Computed values

zinc-blende SiGe, vanadium at an interstitial site, ordered alloy, q = 0, S = 1/2, approximately C_3v symmetry | r²SCAN on HSE06 geometries (remark: the ground state is unsure) | total spin population on the Ge atoms 0.10 electrons | total spin population on the Si atoms -0.12 electrons | total spin population on the V atoms 1.02 electrons
amorphous oxide of In and Ga in the atomic ratio 1:1, O atom (bonded to 3 In; 3.49 Å from the defect) at an O vacancy with one H 3.7 Å away (charge -1; as H on metal; the missing O was bonded to 1 In and 2 Ga; the metals nearest to the vacant site are In at 1.5 Å, In at 2.0 Å, In at 2.4 Å, In at 3.3 Å and Ga at 3.3 Å) | r²SCAN (remark: not checked against measurements; a learned potential made the glass; it may ionize in a larger cell; metals trap two of the electrons, and in HSE06 such forms are almost never as stable as charge +1; without the cell's charged background, about 0.2 eV higher per unit of positive charge; with the core hole its sign may differ) | initial-state O 1s core-level shift (CLS) from the mean O binding energy in the defect-free film -0.28 eV | initial-state ΔBE(O 1s) vs. the same atom without the defect -0.20 eV
amorphous oxide of In and Zn in the atomic ratio 2:1, two interstitial H from a split H2 (charge 0) | r²SCAN (remark: not checked against measurements; a learned potential made the glass; with the core hole its sign may differ) | initial-state O 1s core-electron binding energy shift (ΔCEBE) from the same atoms in the defect-free host, averaged over non-hydroxyl O within 4 Å of the defect, mean of 4 sites sampled 0.00 eV | initial-state chemical shift of the O 1s binding energy (average for O up to 4 Å from the defect, OH groups excluded, relative to their own defect-free values, lower end of the range over 4 sites) -0.03 eV | ΔBE(O 1s) (initial state, with defect minus without for the same atoms, mean over non-OH O at r ≤ 4 Å from the defect, max over 4 sites) 0.05 eV | 1σ spread over 4 sites of the initial-state O 1s core-level shift, site-averaged over non-hydroxyl O atoms within 4 Å of the defect, relative to those atoms without the defect 0.04 eV
β-Si3N4(0001) with surface densities of 6.0 nm⁻² for NH2 and 6.0 nm⁻² for NH, band of the bend of NH bonded to two Si (the 3rd highest in wavenumber of 3 such; one mode per cell) at the reacting site after the step N-HfCl3* + NH3 → N-HfCl2(NH2)* + HCl (earlier: HfCl4 binds at N-H and loses Cl as HCl), cell area 1.5 nm² | r²SCAN+rVV10 (remark: such values missed their lab check in r2SCAN+rVV10; the product may have lower forms; less sure, as it couples to atoms that were held) | vibrational frequency in the harmonic approximation 709 cm^-1 | ω_harm (D in place of H) 507 cm^-1
amorphous oxide of Ga and Zn in the atomic ratio 5:1, O atom (bonded to 2 Ga and 1 Zn; 3.18 Å from the defect) at an O vacancy (charge 0; the missing O was bonded to 2 Ga and 1 Zn; nearest metals Zn at 1.6 Å, Ga at 1.7 Å, Ga at 1.7 Å, Ga at 3.2 Å and Ga at 3.7 Å) | r²SCAN (remark: such values missed their lab check; a learned potential made the glass) | NQCC C_Q for ¹⁷O 5.90 MHz | EFG asymmetry parameter η 0.68
SiO2 on Si0.5Ge0.5(001) strained to Si, Si dangling bond (backed by two Si and one Ge, a centre of the Pb family) near the interface, 0.9 Å into the Si0.5Ge0.5 from interface 1, total charge 0, reaction: Si• + HCl → Si-Cl + H | HISS (remark: one path at one site in one model; a route with other bond changes is lower; the released atom ends up bonded, not free; the products have a lower arrangement; not checked against measurements) | barrier height for the reverse reaction 1.06 eV
amorphous In-Ga-Zn oxide (In:Ga:Zn = 1:4:1), Ga atom (with a share of the trapped electrons; neighbours O at 1.83, 1.88 and 1.94 Å; nearest metal Zn at 2.40 Å; 1.74 Å from the defect) at an O vacancy (charge 0; the missing O was bonded to 1 Ga and 2 Zn; nearest metals Zn at 1.5 Å, Ga at 1.7 Å, Zn at 1.9 Å, Ga at 3.2 Å and In at 3.6 Å) | HSE06 on r²SCAN geometries (remark: such values missed their lab check; a learned potential made the glass; includes a lasting rearrangement of the glass) | ⁷¹Ga NMR quadrupolar coupling parameter C_Q -20.3 MHz | EFG asymmetry parameter η 0.88
dried amorphous SiO2, with strained, exposed Si and 1.4 free OH per nm², surface Si atom (bonded to 4 O, and to N of the adsorbate; 1.5 Å below the adsorbate-free surface's top heavy atom) beside intact adsorbed (3-aminopropyl)triethoxysilane, coverage 0.69 per nm² | r²SCAN ΔSCF on r²SCAN+rVV10 geometries (remark: its lab check passed, but had no case like this; one small patch, and a learned potential made the glass; the surface is metastable, as it has a lower form) | BE(Si 2p3/2) relative to E_vac of the surface prior to adsorption (single-line experimental calibration) 109.15 eV | ΔEB(Si 2p3/2) relative to the substrate line 0.34 eV | initial-state term of ΔEB(Si 2p3/2) relative to the substrate line 0.68 eV | final-state relaxation term in BE(Si 2p3/2) − BE(substrate Si 2p3/2) -0.34 eV
aluminium nitride, selenium atom occupying a nitrogen lattice site, overall spin moment 0 μB when the defect charge is +1, 1 μB when it is 0 | DD-r²SCAN + one-dimensional multiphonon theory with HSE06 coupling (remark: from an extrapolated curve; near or past the s-wave limit, so it only shows fast capture; such values missed their lab check badly, and real capture can be far faster) | electron capture cross section by direct multiphonon emission at 300 K for the defect in charge state +1 9.3e-13 cm²
initially bare monoclinic HfO2(-111), after adding 5.3 HF per nm², one impact of a neutral 25 eV Ar atom, projectile launched perpendicular to the surface, aimed to miss hydrogen 0.8 Å deep by 1.68 Å and oxygen 1.7 Å deep by 1.51 Å, 0 K substrate, depths taken from the highest host atom, negative above it | r²SCAN molecular dynamics (remark: the total energy wasn't well conserved; one trajectory, not a mean) | PE gain (t = 134.7 fs) 9.35 eV | PE gain (t = 296.7 fs) 6.85 eV
Mo(PF3)6 on the Si-terminated (112) surface of tetragonal MoSi2 bearing 1.8 PF3 species per nm², surface cell area 1.65 nm² | r²SCAN+rVV10//rev-vdW-DF2 (remark: the same calculation in rev-vdW-DF2 missed its lab check on clean surfaces; the layer rearranges into a lower form than its reference) | adsorbate binding energy (negative = attractive) -0.82 eV | change in adsorption energy relative to the clean surface (positive = weaker binding) -0.18 eV
sapphire (aluminum(III) oxide), magnesium atom occupying an aluminum lattice site complexed with a zinc atom occupying an aluminum lattice site, ground-state configuration in each charge state | HSE (remark: the supercell may bias an open shell's anisotropy; not checked against measurements) | formation energy change ΔE_form of the defect in charge state 0 for a -1.5% hydrostatic change in cell volume 217 meV | formation energy change ΔE_form of the defect in charge state 0 for a +1.5% hydrostatic change in cell volume -219 meV | strain-induced shift in formation energy under -2% in-plane biaxial strain on (001), charge state q = 0 418 meV | strain-induced shift in formation energy under +2% in-plane biaxial strain on (001), charge state q = 0 -484 meV | formation energy at -1% strain under [100] uniaxial stress relative to the unstrained crystal, charge state 0, energetically most favourable orientation 48 meV | formation energy at +1% strain under [100] uniaxial stress relative to the unstrained crystal, charge state 0, energetically most favourable orientation -100 meV
product complex of the gas-phase ligand exchange Cu(iPr-amd) + Al(C2H5)3 → Cu(C2H5) + Al(iPr-amd)(C2H5)2, singlet; iPr-amd: N,N'-diisopropylacetamidinate | PBE0-D3(BJ)//ωB97X-D3(BJ) (remark: not checked against measurements) | 298 K enthalpy referenced to the isolated reactants -240.4 kJ mol⁻¹
monoclinic zirconium(IV) oxide, tantalum atom occupying a zirconium lattice site complexed with hydrogen at an interstitial site, charge 0, atom: Ta with 1 H at 1.75 Å and 7 O at 1.96 to 2.31 Å, part of the defect | PBEsol ΔSCF on r²SCAN geometries (remark: such values missed their lab check, which had only other elements; the frozen core may make Ta's shifts 10 to 20% too large) | Ta 4f core-level binding energy shift relative to substitutional Ta on the Zr site in charge state +1 -0.95 eV
amorphous In-Ga-Zn-O (In:Ga:Zn = 5:1:6), O atom (bonded to 2 In and 2 Zn at 1.92 to 2.16 Å), non-defective cell, melt-quench realization 7 | r²SCAN with semicore states (remark: such values missed their lab check; a learned potential made the glass) | NQCC C_Q for ¹⁷O 2.46 MHz
gallium mononitride, boron atom occupying a gallium lattice site complexed with an iron atom occupying a gallium lattice site, charge +1, spin 3, about C1 symmetry, nucleus: Ga with 4 N at 1.95 to 1.96 Å, 3.23 Å from the atom with the most spin | DD-PBE0 on HSE06 geometries (remark: a state with opposed spins is lower; not HSE06's ground state; the isotropic part lacks core polarization) | ⁶⁹Ga isotropic hyperfine coupling 6.13 MHz | Ga-69 dipolar hyperfine constant A_dip (A∥ = A_iso + 2A_dip) 0.90 MHz
uncoated wurtzite-phase ZnO (10-10), ordered monolayer of the carboxylic acid C13H26O2 (R-COOH → RCOO* + H*, R = dodecyl, H* on a surface anion) | optB88-vdW on rev-vdW-DF2 geometries (remark: this kind of calculation missed its lab check) | packing density with the lowest energy per molecule among 2.98, 3.98 and 4.47 2.98 molecules/nm²
pristine Mo(110) slab, band of the symmetric Mo-Cl stretch of Cl bonded to three Mo (mixed with the symmetric W-Cl stretch of Cl bonded to Mo and W; one mode per cell) at the reacting site before the step WCl4* → WCl3* + Cl* (earlier: WCl5 dissociates at its bond to Cl), cell area 1.1 nm² | rev-vdW-DF2 (remark: such values missed their lab check in r2SCAN+rVV10) | vibrational frequency in the harmonic approximation 297 cm^-1
4H-carborundum, tantalum at an interstitial site, 4H polytype, charge +2, spin 1/2, about Cs symmetry, nucleus: C with 4 Si at 1.88 to 1.89 Å, 4.61 Å from the atom with the most spin, mean of 2 alike | DD-PBE0 on HSE06 geometries | A_iso(¹³C) 7.73 MHz | axial component b of the carbon-13 hyperfine tensor (A∥ = a + 2b) 0.73 MHz | site spin magnetisation (Voronoi-cell integration) 0.007 electrons
niobium disilicide (P6_222), antimony diffusing interstitially | r²SCAN (remark: not checked against measurements) | migration energy along [001] 2.44 eV | Em (3D) 2.77 eV | formation energy of the highest transition state for Sb migration, referenced to bulk Sb 6.93 eV
amorphous oxide of In and Ga in the atomic ratio 1:5, O atom (bonded to 1 In and 2 Ga; 2.66 Å from the defect) at an O vacancy holding two H (charge 0; as two H on metals; the missing O was bonded to 1 In and 2 Ga; nearest metals Ga at 2.0 Å, In at 2.0 Å, Ga at 2.4 Å, Ga at 3.0 Å and Ga at 3.2 Å) | HSE06 on r²SCAN geometries (remark: such values missed their lab check; a learned potential made the glass) | NQCC C_Q for ¹⁷O 4.69 MHz
amorphous oxide of In and Zn in the atomic ratio 1:5, In atom (with a share of the trapped electrons; neighbours O at 2.11, 2.15 and 2.17 Å; nearest metal Zn at 2.52 Å; 1.65 Å from the defect) at an O vacancy with one H 3.5 Å away (charge -1; as H on metal; the missing O was bonded to 1 In and 3 Zn; the metals nearest to the vacant site are In at 1.6 Å, Zn at 1.9 Å, Zn at 2.6 Å, Zn at 2.6 Å and Zn at 3.0 Å) | r²SCAN (remark: not checked against measurements; a learned potential made the glass; metals trap two of the electrons, and in HSE06 such forms are almost never as stable as charge +1; includes a lasting rearrangement of the glass; without the cell's charged background, about 0.2 eV higher per unit of positive charge; with the core hole its sign may differ) | initial-state In 1s core-level shift (CLS) from the mean In binding energy in the defect-free film 0.20 eV | initial-state ΔBE(In 1s) vs. the same atom without the defect -0.01 eV
RuCl2(CO)3(a) → RuCl2(CO)2(a) + CO(a) on aluminum-precovered ruthenium (0001) at 13.8 Al nm⁻², surface cell area 1.02 nm² | harmonic transition-state theory on rev-vdW-DF2 (remark: this method missed its lab check on clean surfaces' barriers; the surface itself rearranges; only an estimate, as no saddle converged; may be too fast, as any rise to the separated fragments isn't counted) | log₁₀ of the surface reaction probability per collision from the gas phase at 300 °C 0.0
non-centrosymmetric orthorhombic Pca21 ZrO2 co-substituted with N on 1.56% of the anion positions and H on 1.56% of the anion positions, fully relaxed Zr32O62NH supercell | HSE (remark: not checked against measurements) | calculated band gap Eg (counting any defect levels) 4.98 eV
antipolar Pbca-ZrO2 with 3.12% of the host cations replaced by barium and 3.12% by molybdenum, 0 GPa, Zr30BaMoO64 quasirandom supercell, single configuration | r²SCAN+rVV10 | effective number of nearest neighbors of Ba 7.0 | average bond distance of Ba to its bonded neighbors 2.512 Å | effective number of nearest neighbors of Zr 6.7 | average bond distance of Zr to its bonded neighbors 2.149 Å | effective number of nearest neighbors of Mo 6.2 | average bond distance of Mo to its bonded neighbors 1.972 Å
neutral hydrolysis of the Ge–N bond of GeF3-NH2 (a model cluster for the oxidized germanium nitride surface) in water, microsolvated by 3 additional waters, in pure water, associative channel | ωB97M-V/SMD//B3LYP-D4 (remark: this method missed its lab check; no saddle was found, so a constrained structure stands in for it) | electronic energy of transition state 1 (germanium–oxygen bond formation) referenced to the infinitely separated reactants -15.4 kJ mol⁻¹
bare Co(0001), surface Co atom (bonded to 9 Co, and to N of the adsorbate; 0.1 Å above the adsorbate-free surface's top heavy atom) beside the adsorbed product of the step NH3 → NH2* + H* (NH3 dissociates at a bond to H), coverage 1.19 per nm² | r²SCAN+rVV10 (remark: the product may have lower forms) | d_min(Co–Co) 2.44 Å | largest bonded Co–Co distance 2.53 Å | substrate–adsorbate bond distance d(Co–N) 1.94 Å
amorphous In-Ga-Zn-O (In:Ga:Zn = 1:3:2), O atom (bonded to 2 Ga and 2 Zn; 3.88 Å from the defect) at interstitial H (charge +1; as a hydroxyl; nearest metals Ga at 2.3 Å, Ga at 2.4 Å, Zn at 2.5 Å, Zn at 2.9 Å and Ga at 3.1 Å) | HSE06 on r²SCAN geometries (remark: such values missed their lab check; a learned potential made the glass; includes a lasting rearrangement of the glass) | NQCC C_Q for ¹⁷O 3.17 MHz
shorted capacitor of wurtzite Al0.67Sc0.33N (0001) on Mo(110) and under W(110), 8 cation planes thick, ordered alloy with zigzag chains of the rarer cation, bcc Mo and bcc W strained to fit the film, abrupt single-domain model, polarized away from the top interface | r²SCAN+rVV10 (remark: not checked against measurements) | zero-field out-of-plane polarisation of the structure at the film centre, referenced to the layered hexagonal structure 109.0 μC/cm² | D (mid-film) 110.3 μC/cm² | out-of-plane strain at the film center relative to bulk with the same in-plane lattice parameters 0.3 % | average out-of-plane polar displacement of cations relative to anions in the bulk 0.50 Å
bulk PbF2 (Fm-3m), etch reaction PbF2(s) + 2 HCl(g) → PbCl2(g) + 2 HF(g) | RPBE//r²SCAN+rVV10 (remark: only r2SCAN+rVV10 has a lab check's verdict) | overall reaction energy per removed atom 0.65 eV
the gas-phase protolysis SiF(NH2)3 + NH3 → Si(NH2)4 + HF | PBE0-D3(BJ)//ωB97X-D3(BJ) (remark: the same calculation in ωB97M-V missed its lab check on activation energies; the saddle lies below the separated products; part of the path wasn't followed, so the barrier may be higher) | activation enthalpy at 298 K relative to the separated reactants on the singlet surface 85.2 kJ mol⁻¹
hydrogen-passivated germanium (001) surface with 2×1 periodicity, reaction GeCl4(g) + H* → GeCl3* + HCl(g) (exchange with a surface group; the two bonds swap partners) at a surface Sn atom next to Ge, 2.56 nm² surface cell | HSE06-D3(BJ)//r²SCAN+rVV10 (remark: not checked against measurements) | net reaction energy including product desorption, from separated reactants to separated products -0.78 eV